GaAl3N2P2 (space group #8) | r2SCAN | volume per atom: 15.0 Å³ per atom
Al4NPAs2 (space group #25), neutral antisite arsenic on the aluminum sublattice (As_Al) (next to 1 N), 32-atom host supercell | HSE06 | density of electronic states g(E) within roughly 0.4 eV on either side of the Fermi level: 0.006 states/eV per atom